First-principles data

[PBEsol] A15 Mo3Ge [Pm-3n], r2SCAN structure: ρ₀λ product (constant mean free path approximation) = 9.51 ×10⁻¹⁶ Ω m²
[r2SCAN] HfMoP [P-62m], structure optimized with r2SCAN: a-axis ρ₀λ figure of merit in the constant-mean-free-path approximation = 39.8 ×10⁻¹⁶ Ω m², (ρ₀λ)_c, constant mean free path = 16.8 ×10⁻¹⁶ Ω m², ρ×λ figure of merit (constant mean free path, from the isotropic average of the conductivity tensor) = 27.3 ×10⁻¹⁶ Ω m²
[LAK] Hg2Sn2Sr [C2/m], relaxed using the r2SCAN functional, b the shortest axis and a the longest: ρ×λ figure of merit (constant mean free path, from the isotropic average of the conductivity tensor) = 44.0 ×10⁻¹⁶ Ω m²
[HSE06] PdSc2 [Fd-3m], structure optimized with r2SCAN (remark: it has a gap, or nearly one, in some functional, so may be no metal): ρ₀λ product (constant mean free path approximation) = 29.2 ×10⁻¹⁶ Ω m²
[r2SCAN] cubic antiperovskite AuCa3N, structure optimized with r2SCAN: ρ₀λ product (constant mean free path approximation) = 20.6 ×10⁻¹⁶ Ω m²
[r²SCAN with spin–orbit coupling] BRuTa [Pmma], relaxed using the r2SCAN functional, b the shortest axis and a the longest: a-axis ρ₀λ figure of merit in the constant-mean-free-path approximation = 22.4 ×10⁻¹⁶ Ω m², ρ₀λ product along b (constant mean free path approximation) = 6.40 ×10⁻¹⁶ Ω m², (ρ₀λ)_c, constant mean free path = 72.0 ×10⁻¹⁶ Ω m², ρ×λ figure of merit (constant mean free path, from the isotropic average of the conductivity tensor) = 14.0 ×10⁻¹⁶ Ω m²
[HSE06] Au2ScAl [Fm-3m] (remark: not checked against measurements; the lattice has imaginary phonons at 295 K in one or more functionals): ρ₀λ product (constant mean free path approximation) = 10.7 ×10⁻¹⁶ Ω m²
[LAK] NiSiY [Pnma], relaxed using the r2SCAN functional, b the shortest axis and c the longest: a-axis ρ₀λ figure of merit in the constant-mean-free-path approximation = 23.4 ×10⁻¹⁶ Ω m², ρ₀λ product along b (constant mean free path approximation) = 9.93 ×10⁻¹⁶ Ω m², (ρ₀λ)_c, constant mean free path = 21.8 ×10⁻¹⁶ Ω m², ρ×λ figure of merit (constant mean free path, from the isotropic average of the conductivity tensor) = 15.9 ×10⁻¹⁶ Ω m²